Calculated properties

aminated m-HfO$_2$(001) surface with bridging NH$_2$ and bridging OH coverages of 3.8 and 3.8 nm⁻², respectively, surface Hf atom (bonded to 6 O; 1.7 Å below the adsorbate-free surface's top heavy atom) beside intact adsorbed Cl2, adsorbed at an areal density of 0.95/nm² | r2SCAN+rVV10 (remark: the surface is metastable, as it has a lower form; at best metastable, as a reacted form is lower; a bond of the surface opens) | length of the shortest hafnium–oxygen bond: 1.99 angstrom | largest bonded Hf–O distance: 2.23 angstrom